1. Al₆AsN₅ [P31m, No. 157]: PBEsol formation enthalpy -1.15 eV atom⁻¹
2. Al₂CuZr [P4/mmm, No. 123]: optB88-vdW formation enthalpy -0.44 eV atom⁻¹
3. RhPtAl2 [P4/mmm]: optPBE-vdW formation enthalpy -1.00 eV atom⁻¹
4. In₂SSc₂ [R-3m, No. 166]: r2SCAN+SOC formation enthalpy -1.05 eV atom⁻¹
5. AuClSe [P-1, No. 2]: HSE06+D3(BJ) formation enthalpy -0.17 eV atom⁻¹
6. Al₂Co₂Si [P-3m1, No. 164]: HSE06 formation enthalpy -0.33 eV atom⁻¹
7. GaNV₂ [R-3m, No. 166]: PBEsol formation enthalpy -0.84 eV atom⁻¹
8. cubic Laves phase Pt₂Sr: WC (remark: doubtful: it includes the strain energy of another functional's geometry) formation enthalpy -0.84 eV atom⁻¹
9. In5PAs2Sb2 [C2/m]: MS-PBEl (remark: doubtful: it includes the strain energy of another functional's geometry) formation enthalpy 0.01 eV atom⁻¹
10. CaSi₂Zn₂ [P6₃/mmc, No. 194]: HSE06 (remark: doubtful: it includes the strain energy of another functional's geometry) formation enthalpy -0.05 eV atom⁻¹
11. Au₂GaLuS₄ [I-4, No. 82]: PBEsol formation enthalpy -0.69 eV atom⁻¹
12. Ir₂La₂Zn [Immm, No. 71]: BEEF-vdW (remark: doubtful: it includes the strain energy of another functional's geometry) formation enthalpy -0.68 eV atom⁻¹
13. FePt₅ [Cmmm, No. 65]: r2SCAN+rVV10 formation enthalpy -0.22 eV atom⁻¹
14. Al₂FeIr₂PtTi₂ [P-4m2, No. 115]: HSE06 formation enthalpy -0.96 eV atom⁻¹
15. CoAlSi [P21/m]: LDA (remark: doubtful: it includes the strain energy of another functional's geometry) formation enthalpy -0.52 eV atom⁻¹
16. F₂H₅N [Imm2, No. 44]: RPA@r2SCAN formation enthalpy -1.05 eV atom⁻¹ [experimental value: F2H5N (orthorhombic, Pmna): formation enthalpy = -807 kJ/mol (298 K)]
17. Cu₂S₂Se₂TiZn [Fmm2, No. 42]: HSE06 formation enthalpy -0.82 eV atom⁻¹
18. Au₂Y₂Zn [Cmmm, No. 65]: r2SCAN formation enthalpy -0.73 eV atom⁻¹
19. Al₃Pd₂Pt [P4/mmm, No. 123]: HSE06 formation enthalpy -1.07 eV atom⁻¹
20. Ru₃Ta₅ [P4/mmm, No. 123]: MACE-MPA-0 (machine-learned potential) formation enthalpy -0.31 eV atom⁻¹
21. Na₂O₂Zn [Ibam, No. 72]: PBEsol formation enthalpy -1.37 eV atom⁻¹ [experimental value: Na2O2Zn (phase not stated): formation enthalpy = -188 kcal/mol (298 K)]
22. CaO₆V₂ [C2/m, No. 12]: LDA (remark: doubtful: it includes the strain energy of another functional's geometry) formation enthalpy -2.88 eV atom⁻¹ [experimental value: formation enthalpy = -2329.3 kJ/mol, or -2.6824 eV/atom (single crystal, 298 K)]
23. Cu2Al3 [P-3m1]: PET-OMAD-S (machine-learned potential) formation enthalpy -0.17 eV atom⁻¹
24. GeIrF6 [R-3]: r2SCAN formation enthalpy -1.83 eV atom⁻¹